Computed values

Within r2SCAN on HSE06 geometries, Hf on Zr's site next to N on O's site in monoclinic ZrO2 (P21/c) (charge 0, spin 1/2, on the O site with 3 Zr at a mean 2.09 Å, about C1 symmetry, nucleus: Zr with 6 O at 2.04 to 2.27 Å and 1 N at 2.20 Å, 2.2 Å from the atom with the most spin) (remark: this charge is never the stable one) is found to have a ⁹¹Zr quadrupole coupling constant CQ of -28.4 MHz and a Voronoi atomic spin population ρ of -0.009 electrons.
Within r²SCAN, an O atom (bonded to 2 In and 2 Zn; 3.22 Å from the defect) at an O vacancy with one H 3.8 Å away (charge -1; as H on metal; the missing O was bonded to 1 Ga and 2 Zn; the metals nearest to the vacant site are In at 1.6 Å, In at 1.8 Å, Zn at 1.9 Å, Zn at 3.5 Å and In at 3.6 Å) in amorphous indium gallium zinc oxide with an atomic ratio of In:Ga:Zn = 5:1:3 (remark: not checked against measurements; a learned potential made the glass; it may ionize in a larger cell; metals trap two of the electrons, and in HSE06 such forms are almost never as stable as charge +1; without the cell's charged background, about 0.2 eV higher per unit of positive charge; with the core hole its sign may differ) is found to have an O 1s XPS binding energy shift (initial-state approximation) referenced to the mean of all O sites in the defect-free film of 0.25 eV and an initial-state O 1s core-level binding energy shift relative to the same atom in the defect-free structure of 0.00 eV.
Within r2SCAN-D4//ωB97X-D3(BJ), the gas-phase addition WOCl4 + H2S → W(OH)(SH)Cl4 (remark: not checked against measurements) is found to have an enthalpy of the singlet transition state relative to the separated reactants at 298 K of 86.8 kJ mol⁻¹.
Within HSE06 ΔSCF on r2SCAN+rVV10 geometries, a C atom (in C4H10Ga; bonded to 2 H, C and Ga; one of 2 alike) of the adsorbed product of the step GaEt3 → GaEt2* + Et* on HfO2(-111) (monoclinic, clean surface) (0.76 nm⁻² coverage) (remark: not checked against measurements; the product may have lower forms) is found to have a C 1s binding energy shift referenced to C bonded to 2 H, C and Ga in gaseous triethylgallium of -0.47 eV.
Within rev-vdW-DF2, an ordered monolayer of the sulfonic acid C6H6O3S (R-SO3H → RSO3* + ½ H2, R = phenyl) on bare NiAl(110) (3.46 molecules per nm², 2 per cell) is found to have an average number of molecule–surface bonds of 2 per molecule and an average O–Al bond length (molecule–surface) of 1.92 Å.
Within rev-vdW-DF2, an ordered monolayer of the carboxylic acid C13H23F3O2 (R-COOH → RCOO* + ½ H2, R = 12,12,12-trifluorododecyl) on bare Cu(100) substrate (grafting density 4.51 molecules/nm², 2 per simulation cell) (remark: this kind of calculation missed its lab check; such tilts were far too large) is found to have an average inclination of the tails to the substrate normal of 34 deg.
Within ωB97M-V//r2SCAN+rVV10, the reaction Sn* + F* + HBr(g) → SnBr* + HF(g) at a top Sn atom (originally bonded to 6 F) on (001)-oriented SnF4 surface (lateral cell area of 1.65 nm²) (remark: not checked against measurements) is found to have a ΔE_uptake of the ligand of -0.56 eV.
Within G0W0@ωB97X-D3(BJ)//ωB97X-D3(BJ), gaseous FeCp(NH2) (name: amido(cyclopentadienyl)iron) (remark: not checked against measurements) is found to have an ionization energy of occupied level 25, counted from the highest, degenerate levels grouped of 18.0 eV, an ionization energy of occupied level 26, counted from the highest, degenerate levels grouped of 22.5 eV, an ionization energy of occupied level 27, counted from the highest, degenerate levels grouped of 25.1 eV and an ionization energy of occupied level 28, counted from the highest, degenerate levels grouped of 27.0 eV.
A Si interstitial defect (Si_i) in GeAsSe (#52) was studied in HSE (remark: a lower state may be missing; the guest may have taken a host atom's site; this method missed its lab check), where its E(0/-2) - E_VBM equals 1.73 eV and its E_CBM - E(0/-2) equals 0.56 eV.
Within r²SCAN, Rh on Hf's site in HfB2 (P6/mmm) (remark: not checked against measurements; may not be converged with the cell's size) is found to have a solution energy of Rh relative to bulk Rh and bulk Hf of 4.87 eV.
Within r2SCAN+rVV10, a parallel-plate capacitor of wurtzite-type AlN(0001) with both Al(111) plates grounded (8 cation planes thick, fcc Al strained to fit the film, abrupt single-domain model, polarized from bottom to top, with one N vacancy in the outermost layer at the bottom interface, one per 58 Å², neutral cell) (remark: not checked against measurements; an electrode reconstructed) is found to have a d(vacancy–nearest N) after relaxation of 2.94 Å and a d(vacancy–nearest Al) after relaxation of 1.78 Å.
Within TASK on r2SCAN geometries, bulk GaSb (F-43m) in which 3.12% of the gallium sites are occupied by germanium (impurity density 5.5×10²⁰ cm⁻³) (neutral dopants in a periodic supercell, lattice constants fixed at the undoped r2SCAN+rVV10 values, without SOC) (remark: the same calculation in HSE06 missed its lab check) is found to have an increase in the optical gap ΔEg,opt (undoped host, rigid bands, equal electron density) of 0.606 eV, an optical mass m_opt of the unperturbed host bands filled to the same electron concentration of 0.176 mₑ and a rigid-band unscreened plasma energy of the pristine host at equal electron density of 2.08 eV.